DFT results

Task: estimate the SCAN result for ordered Mg₀.₅Cd₀.₅GeAs₂ (I4̄) (at 3 GPa).
Answer: average volume per atom 23.7 Å³ per atom

Q: What does r²SCAN give for ordered Cs₀.₂₅K₀.₂₅Rb₀.₅LiTe (I4mm)?
A: The average volume per atom is 32.8 Å³ per atom.